Simulation summary

CF₂N₂Sr₂ (No. 164) (+0.5% axial strain in the [1-100] direction) was studied in optPBE-vdW (remark: without LO-TO splitting), where its ω_max(Γ) equals 2071 cm^-1. Within HSE06, AlSnZr₆ (No. 187) (constrained to the MgZr₆Sn lattice) is found to have a density of states N(E) averaged over approximately EF ± 0.2 eV of 0.456 states/eV per atom. Within PBE0, ZnHfN2 (I-42d) is found to have a computed minimum direct band gap of 4.531 eV. WSi (P213) (on the lattice of CrSi) was studied in r2SCAN (remark: without LO-TO splitting), where its ω_max(Γ) equals 585 cm^-1. Zr2Sn (I4/mmm) was studied in PBEsol, where its min. optical phonon freq. at Γ (imag. as negative) equals 158.8 cm^-1, its basal-plane ρe-ph at 300 K equals 66.30 uOhm cm, its phonon-limited resistivity along the c axis at 300 K equals 33.48 uOhm cm, its λep equals 0.375 and its electron MFP at 300 K equals 4.615 nm. Within HSE12s, PbSiSn₂ (No. 187) (remark: without LO-TO splitting) is found to have an ω_max(Γ) of 421 cm^-1. AsBrSr₂ (No. 166) (+3.6% (0001) biaxial strain) was studied in mBEEF, where its E_strain equals 16.66 meV/atom and its mean biaxial stress (tension positive) equals 2.217 GPa. Within PBEsol, YMoGa (P4/nmm) is found to have a net magnetization of 0.18 μB/atom. PdPt₇ (No. 225) was studied in TM (remark: doubtful), where its density of states N(E) averaged over approximately EF ± 0.2 eV equals 1.834 states/eV per atom. Within PBEsol, SrZnAgSn2 (I-4m2) is found to have an enthalpy of formation of -0.38 eV/atom. Within r2SCAN, In₄O₉Sr₃ (No. 155) is found to have an enthalpy of formation of -2.24 eV/atom. Within AM05, Au2CdPbS2Se2 (Fmm2) is found to have a density of states N(E) averaged over approximately EF ± 0.2 eV of 0.457 states/eV per atom. Within PET-MAD-S 1.6 (machine-learned potential), AgHg2InS4 (I-42m) is found to have an incompressibility of 54 GPa. Within LDA, Cu₂MgSnTe₄ (No. 121) (remark: without LO-TO splitting) is found to have an ω_max(Γ) of 280 cm^-1. CaInSY₂ (No. 123) was studied in r2SCAN, where its min. optical phonon freq. at Γ (imag. as negative) equals 46.87 cm^-1. Within WC, AlGaNb₂Zr₂ (No. 63) (remark: doubtful: it includes the strain energy of another functional's geometry) is found to have an E_mix (ref. ZrNbGa and ZrNbAl, both I4/mmm) of 1.932 meV/atom. AlBiGaP (No. 9) was studied in MS2 (remark: doubtful: it includes the strain energy of another functional's geometry), where its E_mix (ref. Al₂PBi and Ga₂PBi, both I-42d) equals 1.924 meV/atom. InMgPt₂ (No. 25) was studied in HISS (remark: without LO-TO splitting), where its ω_max(Γ) equals 247 cm^-1. Within r2SCAN, BaScMg2In2 (P-3m1) is found to have a density of states N(E) averaged over approximately EF ± 0.2 eV of 0.566 states/eV per atom, a Drude plasma energy ħω_p averaged over directions of 3.170 eV, a bare in-plane plasma frequency ωp,ab of 3.572 eV, an ωp ∥ c of 2.153 eV, a (ρλ)_avg over directions of 22.16 10⁻¹⁶ Ω m² and a resistivity–mean free path product in the basal plane of 17.73 10⁻¹⁶ Ω m². Within r2SCAN, Co₄Mn₃Si (No. 139) (remark: without LO-TO splitting) is found to have an ω_max(Γ) of 353 cm^-1. HgSnS2 (P63mc) was studied in TASK, where its electron effective mass equals 0.29 m0. Be2SnPbPAs3 (P1) was studied in r2SCAN, where its atomic volume equals 22.2 Å^3/atom. Within rev-vdW-DF2, TiNb2MoN4 (Pmm2) is found to have an enthalpy of formation of -1.29 eV/atom. Within HSE06, AsSbSnZn (No. 160) is found to have a computed band gap of 0.43 eV.